First-principles data

## AgCuZnGeTe$_4$ [I$\bar{4}$]
SevenNet-0 (machine-learned potential) results
Voigt–Reuss–Hill shear modulus: 9.56 GPa
VRH Young's modulus: 26.78 GPa
second-order elastic constant C$_{11}$: 52.51 GPa
second-order elastic constant C$_{12}$: 41.20 GPa
second-order elastic constant C$_{13}$: 40.61 GPa
second-order elastic constant C$_{33}$: 53.99 GPa

## Pd3Si4 [R-3m]
PET-MAD-S 1.6 (machine-learned potential) results
Voigt–Reuss–Hill shear modulus: 49.34 GPa
VRH Young's modulus: 132.8 GPa
second-order elastic constant C$_{11}$: 191.3 GPa
second-order elastic constant C$_{12}$: 113.3 GPa
second-order elastic constant C$_{13}$: 114.9 GPa
second-order elastic constant C$_{33}$: 232.7 GPa

## Cu$_6$PbWTe$_8$ [F$\bar{4}$3m]
PET-OMAD-S (machine-learned potential) results
Voigt–Reuss–Hill shear modulus: 13.63 GPa
VRH Young's modulus: 36.62 GPa
second-order elastic constant C$_{11}$: 50.40 GPa
second-order elastic constant C$_{12}$: 33.08 GPa
second-order elastic constant C$_{44}$: 18.48 GPa
Voigt-Reuss-Hill Poisson ratio ν$_{VRH}$: 0.343

## La2Y2In2O [I4/mmm]
SevenNet-l3i5 (machine-learned potential) results
Voigt–Reuss–Hill shear modulus: 17.55 GPa
VRH Young's modulus: 48.21 GPa
second-order elastic constant C$_{11}$: 91.35 GPa
second-order elastic constant C$_{12}$: 53.71 GPa
second-order elastic constant C$_{13}$: 48.39 GPa
second-order elastic constant C$_{33}$: 89.85 GPa

## Sc$_2$AuTl [P4/mmm]
PET-MAD-S 1.6 (machine-learned potential) results
Voigt–Reuss–Hill shear modulus: 30.21 GPa
VRH Young's modulus: 80.80 GPa
second-order elastic constant C$_{11}$: 120.0 GPa
second-order elastic constant C$_{12}$: 65.56 GPa
second-order elastic constant C$_{13}$: 67.80 GPa
second-order elastic constant C$_{33}$: 103.5 GPa

## HfZrN$_2$O [I4mm]
r²SCAN results
Voigt–Reuss–Hill shear modulus: 42.97 GPa
VRH Young's modulus: 118.6 GPa
second-order elastic constant C$_{11}$: 203.6 GPa
second-order elastic constant C$_{12}$: 141.7 GPa
second-order elastic constant C$_{13}$: 131.4 GPa

## Mn$_5$In [Cmmm]
PET-OMat-S (machine-learned potential) results
Voigt–Reuss–Hill shear modulus: 64.49 GPa
VRH Young's modulus: 165.4 GPa
Voigt-Reuss-Hill Poisson ratio ν$_{VRH}$: 0.282
isotropic aggregate V$_P$: 5.056 km/s
transverse wave speed c$_T$ in a polycrystalline solid: 2.785 km/s
Debye temperature (elastic): 393.4 K

## BaSrPb [P4/nmm], lattice fixed to that of BaCaPb
PET-OMat-S (machine-learned potential) results
Voigt–Reuss–Hill shear modulus: 13.65 GPa
VRH Young's modulus: 35.29 GPa
second-order elastic constant C$_{11}$: 47.83 GPa
second-order elastic constant C$_{12}$: 13.67 GPa
second-order elastic constant C$_{13}$: 20.23 GPa
second-order elastic constant C$_{33}$: 53.77 GPa